Within HSE06, CuZnTeI (R3m) is found to have a calculated smallest direct band-gap energy E_g,dir of 2.46 eV and a calculated E_g (with SOC) of 2.19 eV.